DFT results

1. K₅CuO₄ [P1̄, No. 2], (0 0 1) surface plane: r²SCAN+U surface energy 0.22 J/m2
2. Fe₇Ni₈Ga [I4/mmm, No. 139], (1 1 1) surface plane: r2SCAN meta-GGA surface energy 2.15 J/m2
3. Ra₂HfO₄ [I4/mmm, No. 139]: HSE06 hybrid DFT theoretical electronic band gap 4.79 eV
4. BaSrC₄ [Cmmm, No. 65]: r2SCAN meta-GGA density 3.49 g cm⁻³, decomposition energy (negative if stable) 71 meV per atom
5. LiPdH₃ [R3̄c, No. 167], spin-orbit: if heavy: r2SCAN meta-GGA r2SCAN logarithmically averaged phonon energy ħω_log, with the spin-orbit coupling correction if any 54.9 meV, r2SCAN London penetration depth λ_L in the clean limit, including any SOC correction 36 nm, intrinsic coherence length ξ_0 (r²SCAN, SOC-corrected where applicable) 242 nm, r2SCAN pairing gap variation over the Fermi surface, with spin-orbit correction if any 52 %, λ × mean-squared phonon energy from r2SCAN (SOC correction included, if any) 5259 meV²
6. Pb₃BiTe₂ [P3̄m1, No. 164]: r²SCAN+rVV10, for the best-conducting or the mean polarisation (remark: above a zero of ε1 at 0.94 eV that is too damped to count) E_pl of the lowest plasmon mode (best-conducting or average polarization) 5.46 eV
7. Ca₄Ta₂O₉ [P3̄c1, No. 165]: r2SCAN meta-GGA static ε_r 12.5; vs measured: Ca4Ta2O9 (phase not stated): static permittivity = 22 (ceramic, at microwave frequency)
8. CsLiSiTe₃ [C222₁, No. 20]: r²SCAN+rVV10 net magnetic moment μ 0.00 μB/atom
9. YTh₅N₄ [P3̄m1, No. 164]: r2SCAN meta-GGA density 10.36 g cm⁻³, decomposition energy (negative if stable) 115 meV per atom, cohesive energy E_c 6.61 eV per atom, D(E_F) 0.49 per eV per atom
10. Cs₅SnBi₂P [Pnma, No. 62]: HSE06 hybrid DFT theoretical smallest direct band-gap energy E_g,dir 0.99 eV, theoretical E_gap with SO coupling 0.78 eV
11. Cs2RbAsTe3 [C2/c], (11-1) surface: r²SCAN+rVV10 surface energy 0.27 J/m2
12. NaInSnP₂ [R3m, No. 160]: r²SCAN+rVV10 bulk modulus K 44 GPa
13. AgGaAl₂ [R3̄m, No. 166]: r²SCAN+rVV10, from the Fermi surface mean plasma energy ħω_p 9.17 eV
14. Cs3WMoN5 [R3c]: HSE06 hybrid DFT net magnetic moment μ 0.00 μB/atom
15. TlYO₃ [P3̄c1, No. 165]: r2SCAN meta-GGA net magnetic moment μ 0.00 μB/atom
16. GaS [R3̄m, No. 166]: HSE06+D3 formation energy -0.76 eV per atom; vs measured: GaS (P63/mmc): formation enthalpy = -50 kcal/mol (298 K)